transition-state theory on r2SCAN+rVV10 predicts that the etch step (*Si)3Si(CH3) + HCl(g) → (*Si)3SiCl + CH4(g) (HCl replacing CH3) on slab of Si(111) in which every first-layer atom is bonded to one CH3 (1.15 nm² cell) (remark: this method missed its lab check on barriers; a lower path may exist) has a log₁₀[r(1 Torr, 25 °C)/s⁻¹] for reaction from the gas phase (r per free site) of -31.4, a log₁₀[r(1 Torr, 250 °C)/s⁻¹] for reaction from the gas phase (r per free site) of -16.4, a log₁₀[r(1 Torr, 600 °C)/s⁻¹] for reaction from the gas phase (r per free site) of -8.2 and a log base 10 of the per-second reaction rate constant of the adsorbed species at 25 °C of -24.8.

DFT-r2SCAN predicts that the (10-11) surface of Mg (P63/mmc) (17.0 Å slab, relaxed in the 1×1 cell, cut between atomic planes 2.02 Å apart, for the outermost Mg atom) has a vertical shift from the bulk lattice site (positive towards the vacuum) of 0.02 Å, a lateral displacement relative to the bulk-terminated position of 0.02 Å and a nearest-neighbour Mg-Mg distance of 3.124 Å.

HSE06-D3(BJ)//r2SCAN+rVV10 predicts that the etch step CF3I(g) → CF3 (on 1 Al and 1 O) + I (on 2 Al) (CF3I breaking its C-I bond) on pristine (1-102) facet of α-Al2O3 (1.22 nm² cell) has a computed pre-reaction bandgap of the thin slab with surface states of 5.75 eV, an energy of the highest occupied state of the initial slab, referenced to vacuum of -7.39 eV, a lowest unoccupied level of the slab relative to the vacuum level before reaction of -1.64 eV, a computed transition-state bandgap of the thin slab with surface states of 2.75 eV and a computed HOMO–LUMO gap of the thin slab with the reaction products adsorbed, including surface states of 4.33 eV.

DFT-HSE06 predicts that a threefold-coordinated Si atom with one dangling bond and three Si neighbours, near the interface between HfSiO4 and Si(001) (0.6 Å into the Si from interface 1, the upper (001) face of Si against HfSiO4, total charge 0, reaction: Si-H + H′2 → Si-H′ + HH′) (remark: one path at one site in one model; this method missed its lab check) has a forward activation energy of 1.57 eV, a reverse activation energy of 1.57 eV and an energy difference between final and initial states, E_f − Ei of 0.00 eV.

HISS gives interstitial ruthenium (Ru_i) in 4H-SiC (net spin 1 μB at charge +1 and 0 μB at charge 0, in a metastable form at charge 0) (remark: one charge is never the lowest (negative U)) a configuration-coordinate difference ΔQ between the q = +1 and q = 0 equilibrium geometries of 3.25 amu^½ Å and a largest shift in atomic position between the relaxed +1 and 0 charge states of 0.28 Å.

DFT-r2SCAN predicts that orthorhombic HfO2 (No. 29) (polar orthorhombic structure, axes b < c < a, in shear on (001) along [100], other stresses relaxed) (remark: on a k-mesh that may miss the band edges) has a computed E_gap (shear strain = 7.4%) of 4.90 eV.

r2SCAN with semicore states predicts that an O atom (bonded to 3 In and 1 Zn at 1.96 to 2.37 Å) in amorphous mixed oxide of indium, gallium and zinc in the atomic proportions 2:1:3 (defect-free, quenched sample 6) (remark: such values missed their lab check; a learned potential made the glass) has a ¹⁷O NMR quadrupolar coupling parameter C_Q of 2.70 MHz.

r2SCAN ΔSCF gives an O atom (bonded to 1 Si at 1.66 Å and 3 W at 2.12 to 2.34 Å; 2.8 Å from the defect's centre; 1.5 Å outside the electrode's outer plane) at interstitial O (1.2 Å outside the electrode's outer plane) in a stack of W(110)/a-SiO2/W(110) MIM structure with 1.8 added oxygen atoms per nm² (remark: atoms' shifts narrowly missed their lab check; one small model of the interface; the stack has a lower, rebuilt form; the shift's zero is unsure by a few tenths of an eV) a ΔEB(O 1s) relative to the mean EB 3 to 5.5 Å from the metal in amorphous SiO2 without the defect of -0.69 eV.

DFT (LDA) gives Mg-doped rock-salt BaO (2 Mg replacing Ba in 16 formula units) (one quasi-random cell, stress-free, space group Cm) (remark: not checked against measurements) a computed energy gap of 2.26 eV.

rev-vdW-DF2 on r2SCAN+rVV10 geometries gives the reaction Si-O + H2 → Si-H + H-O of one molecule with one Si-O bond in amorphous phase of Zn2SiO4 (at one 1.6 Å bond picked for a low transition state, with the attacked Si bonded to 4 O, and the leaving O to 1 Si and 1 Zn at an angle of 109° to the bond) (remark: the same calculation in r2SCAN+rVV10 missed its lab check on reaction energies; a learned potential made the glass; other bonds change too; the search is unsure in glasses with a metal; reducing the cations instead may be far more favourable) an energy of reaction from the separated gas molecule and glass, negative when energetically favored of 0.56 eV.

LAK on r2SCAN geometries predicts that a Zn atom (bonded to 5 O; 3.20 Å from the defect) at interstitial H (charge -1; as H on metal; nearest metals Zn at 1.7 Å, Zn at 1.8 Å, In at 2.9 Å, Zn at 3.0 Å and Zn at 3.2 Å) in amorphous InZnO_x (In/Zn = 1/2) (remark: such values missed their lab check; a learned potential made the glass; usually not the lowest form at this charge) has a C_Q(⁶⁷Zn) of 19.8 MHz.

r2SCAN+rVV10 predicts that a 6-atom indium cluster supported on clean CoSi2(111) with Si-Co-Si trilayer termination (lowest heaped or upright form) has a shortest In-In internuclear distance in the cluster of 2.91 Å, a minimum distance to surface Co atoms of 2.69 Å, a total Bader charge of the cluster of 1.63 e, a Hirshfeld-partitioned net spin moment on the supported cluster of 0.0 μ_B and a cluster–substrate binding energy excluding the relaxation of the detached cluster (positive = bound) of 10.67 eV.

ωB97M-V/C-PCM//B3LYP-D4 gives the cleavage of the Si–O bond by HF in water for the SiF3-OSiH3 cluster model of SiO2 (no further explicit waters, etchant at 1 mol/L, associative path) (remark: this method missed its lab check; no saddle was found, so a constrained structure stands in for it; in ωB97M-V/SMD it lies below a neighboring minimum, so is no barrier from that side) a Gibbs free energy change ΔG on going from the separated reactants to the second TS (Si–O scission) at 25 °C of 21.6 kJ mol⁻¹.

DFT-PBEsol predicts that a lone Ta ad-atom on Pd(100) (remark: the same calculation in r2SCAN+rVV10 missed its lab check on metal adatoms; one such structure, met by chance) has an adsorption energy from the isolated gas-phase atom, surface-incorporated or rearranged configuration of -10.813 eV.

DD-PBE0 on HSE06 geometries gives B on Al's site next to Zr on Al's site in wurtzite AlN (P63mc) (charge 0, spin 1/2, about C1 symmetry, nucleus: Al with 4 N at 1.85 to 1.90 Å, 3.25 Å from the atom with the most spin) (remark: the isotropic part lacks core polarization) a ²⁷Al isotropic hyperfine coupling constant of 31.8 MHz and a ²⁷Al anisotropic hyperfine constant b (A∥ = a + 2b) of 1.83 MHz.

r2SCAN+rVV10 gives polar o-ZrO2 with 6.25% of the cations replaced by Er and 1.56% of the O sites left vacant as compensation ((001) film at +2% biaxial strain, one quasi-random Zr30Er2O63 cell, uniform polarization reversal with oxygen crossing the cation planes, through Pbcm) (remark: not checked against measurements) a barrier height for polarization switching of 140.0 meV per formula unit, a ΔE(reversed − initial), same dopant site occupancy of 2.9 meV per formula unit and a half the switched polarization along c of 69.1 μC/cm².

rev-vdW-DF2 predicts that the band of the bend of OH bonded to Ga and In (the higher in wavenumber of 2 such; one mode per cell) at the reacting site after the step O-H* + O-Si(SiCl3)Cl2* → (O)2Si(SiCl3)Cl* + HCl (earlier: Si2Cl6 binds at O-H and loses Cl as HCl; SiCl3 = trichlorosilyl) on amorphous InGaZnO4 with 6.9 OH/nm² (1.2 nm² cell) (remark: not checked against measurements; one small patch, and a learned potential made the glass; the product may have lower forms) has an IIR per cell (E ⊥ surface) of 0.6 km/mol.

binary-encounter-Bethe (BEB) theory on G0W0 levels//ωB97X-D3(BJ) predicts that gaseous Ni(allyl)(hfac) (name: (allyl)(hexafluoroacetylacetonato)nickel) (remark: not checked against measurements) has a Maxwellian EII rate coefficient at kT_e = 2 eV of 4.9e-16 m³/s, a Maxwellian EII rate coefficient at kT_e = 3 eV of 3.9e-15 m³/s, a Maxwellian EII rate coefficient at kT_e = 5 eV of 2.7e-14 m³/s and a Maxwellian EII rate coefficient at kT_e = 10 eV of 1.6e-13 m³/s.

PBEsol on HSE06 geometries predicts that As on Ga's site in beta-Ga2O3 (C2/m) (charge +1, spin 1/2, on the Ga site with 4 O at a mean 1.84 Å, about Cs symmetry, nucleus: O with 1 As at 1.92 Å and 3 Ga at 2.04 to 2.08 Å, 1.92 Å from the atom with the most spin) (remark: this charge is never the stable one) has an isotropic hyperfine parameter a for ¹⁷O of -143 MHz, an anisotropic part b of the ¹⁷O hyperfine interaction (A∥ = a_iso + 2b) of -34.2 MHz, a ¹⁷O quadrupole coupling constant of -4.22 MHz and a spin density integrated over the atom's Voronoi cell of 0.211 electrons.

B3LYP-D4/C-PCM gives the first intermediate in the aqueous oxidation of the Ge-Si bond of Ge(SiH3)F2-SiH3 (a cluster model of SiGe) by HO2⁻ (3 further explicit waters, etchant at 1 mol/L, multistep oxidation; at this point: adduct) a Ge–O distance to the incoming group of 2.229 Å and an angle between the newly bound group and the leaving group at the reaction center of 87 degrees.

PBEsol on HSE06 geometries predicts that an O vacancy (charge +2; 0.4 Å into the amorphous HfO2 from the interface; nearest its centre are Zn at 2.0 Å, O at 2.3 Å and In at 2.3 Å) in a stack of amorphous In3GaZn2O8 with an amorphous HfO2 overlayer (remark: atoms' shifts narrowly missed their lab check; one small model of the interface; includes a wider rearrangement of the stack; atoms move off their sites) has a change in initial-state O 1s binding energy caused by the defect at one atom 3.5 Å from its centre of -0.11 eV, a change in initial-state Hf 4f binding energy caused by the defect at one atom 3.5 Å from its centre of 0.47 eV, a change in initial-state Hf 4f binding energy caused by the defect at one atom 3.7 Å from its centre of 0.68 eV, a change in initial-state O 1s binding energy caused by the defect at one atom 3.8 Å from its centre of 0.50 eV and a change in initial-state Zn 2p binding energy caused by the defect at one atom 3.8 Å from its centre of -0.10 eV.

PBE0-D3(BJ)/SMD//B3LYP-D4 predicts that the reaction in which water breaks the Si-F bond of aqueous Si(OH)3-F (6 further explicit waters, in pure water, associative path) (remark: this method missed its lab check; the change with temperature is unreliable) has a log10 of the reaction rate per bond in 1/s from the Eyring equation for pure water at 80 °C of 2.2 and a log10 of the reaction rate per bond in 1/s from the Eyring equation for pure water at 160 °C of 2.2.

r2SCAN+rVV10 gives the reaction HBr(g) → HBr(surface, split or whole) on initially bare tetragonal SrTiO3(001), SrO-ended, after adsorbing 0.8 HBr per nm² (1.21 nm² cell) (remark: not checked against measurements) an integral reaction energy at this coverage, averaged from zero coverage of -2.87 eV.

r2SCAN+rVV10 gives a shorted capacitor of polar (Pca21) Hf0.5Zr0.5O2 (001) between RuAl(110) electrodes (8 cation planes thick, ordered alloy, CsCl-type RuAl strained to fit the film, abrupt single-domain model, polarization counted from cubic fluorite, with 1/2 H added for each outermost cation at its top interface, polarized away from the top interface) (remark: not checked against measurements) a polarisation along the film normal at mid-thickness as a proportion of its bulk value of 103 %.

DFT-r2SCAN predicts that a pair made of a magnesium dopant on a gallium site and an oxygen dopant on an arsenic site (MgGa–OAs) in zinc-blende GaAs (charge 0, atom: Mg with 1 O at 2.00 Å and 3 As at 2.60 to 2.64 Å, part of the defect) has a ground-state Bader charge of Mg of 1.59 e.

DFT-PBEsol predicts that an anatase TiO2 supercell of 16 formula units containing 4 V substituted for Ti and 1 Ti vacancy (lowest arrangement found, stress-free, space group C2, the ideal anatase cell's axes a ≤ b) (remark: the same calculation in r2SCAN+rVV10 missed its lab check; the cell is polar, so this may be a frozen ferroelectric's response) has a soft phonon frequency for polarization along a of 39 cm-1, a b-axis soft-mode frequency of 39 cm-1, a frequency of the c-polarised soft phonon of 39 cm-1, a fractional soft-mode contribution to ε_ion along a of 0.33, a soft-mode fraction of the ionic dielectric constant along b of 0.33 and a c-axis soft-mode contribution normalized to the c-axis ionic dielectric constant of 0.21.

LC-ωPBE-D3(BJ)/SMD//B3LYP-D4 predicts that the aqueous cleavage of the Ga-O bond of Ga(OH)F(H2O)-OGa(OH)2(H2O) (a cluster model of Ga2O3) by H2O2 (keeping its O-O bond) (3 further explicit waters, etchant at 1 mol/L, a path on which the metal first binds the new group) (remark: this method missed its lab check; includes the metal's uptake of water; the metal may hold too few waters; forms with a further bridge, which can be much lower, were left out) has a ΔG of the reactant complex vs. separated reactants (25 °C) of -7.6 kJ mol⁻¹, a relative Gibbs energy of TS1 (Ga-O formation, 25 °C, separated reactants taken as zero) of 18.4 kJ mol⁻¹, a relative Gibbs energy of intermediate 1 (bond intact, new group other than H2O on the metal center, 25 °C, separated reactants = 0) of 6.7 kJ mol⁻¹, a free energy of the second transition state (2 hydrogen transfers) with respect to the isolated reactants at 25 °C of 23.1 kJ mol⁻¹, a Gibbs energy of the 2nd intermediate with respect to the infinitely separated reactants at 25 °C (bond retained, new group other than water coordinated to the metal) of 0.1 kJ mol⁻¹ and a Gibbs free energy change from the isolated reactants to the third transition state (coupled Ga-O cleavage and H transfer) at 25 °C of 30.3 kJ mol⁻¹.

DFT-HSE06 predicts that a scandium dopant on a silicon site (ScSi) in sinoite (Si2N2O) (charge +1, spin 1, about C1 symmetry, nucleus: N with 2 Si at 1.73 Å and 1 Sc at 2.08 Å, 3.0 Å from the atom with the most spin) has a Np↑ − Np↓ in the atom's PAW sphere of 0.479 electrons.

DFT-r2SCAN predicts that BAs (F-43m) with C on 6.25% of the B sites (2.3×10²¹ cm⁻³) (periodic array of neutral dopants, at the undoped r2SCAN lattice, no spin-orbit coupling) (remark: the same calculation in HSE06 missed its lab check) has a computed Eg(charged) − Eg(neutral) for the undoped host with as many extra electrons in jellium of -0.019 eV, a conductivity effective mass of the undoped host with an equal electron concentration in jellium of 0.404 m₀ and a bare plasma energy of the jellium-doped host at the same electron density of 2.79 eV.

LAK on r2SCAN geometries predicts that an In atom (neighbours O at 2.07, 2.09, 2.13, 2.15 and 2.26 Å; nearest metal Zn at 3.16 Å; 4.34 Å from the defect) at an O vacancy holding one H (charge 0; as H on metal; the missing O was bonded to 2 In and 2 Ga; nearest metals Ga at 2.0 Å, In at 2.1 Å, Ga at 2.2 Å, In at 2.2 Å and Zn at 3.4 Å) in amorphous mixed oxide of indium, gallium and zinc in the atomic proportions 2:3:1 (remark: not checked against measurements; a learned potential made the glass; it may ionize in a larger cell; the isotropic part lacks core polarization; this form is never the stable one in HSE06) has an isotropic ¹¹⁵In HFCC of 148 MHz, a principal value of A(¹¹⁵In) with the smallest magnitude of 147 MHz, a ¹¹⁵In A-tensor principal value (middle by absolute value) of 148 MHz and a largest-magnitude principal value of the ¹¹⁵In hyperfine tensor of 149 MHz.

DFT (LDA) gives 6-layer AbACaCAbABcBCaCAbA WS2 (sites lettered from the bottom, anions in capitals) (remark: not checked against measurements) a van der Waals gap between the facing atomic planes of layers 1 and 2 from the bottom of 2.936 Å, a van der Waals gap between the facing atomic planes of layers 2 and 3 from the bottom of 2.942 Å, a van der Waals gap between the facing atomic planes of layers 3 and 4 from the bottom of 2.942 Å, a van der Waals gap between the facing atomic planes of layers 4 and 5 from the bottom of 2.940 Å and a van der Waals gap between the facing atomic planes of layers 5 and 6 from the bottom of 2.934 Å.

DFT-r2SCAN predicts that cleavage along a (111) plane doped with Sn at Rh sites in cubic Rh (No. 225) (4.0 Sn per nm² or 1 per 4 primitive cells of the plane, neutral cell, cut between atomic planes 2.19 Å apart) (remark: this method missed its lab check) has a segregation energy per Sn atom from the bulk to the relaxed fracture surface (negative for an embrittler) of -1.25 eV and a change in relaxed work of separation ΔW_sep/W_sep,0 relative to the pure crystal of -17.6 %.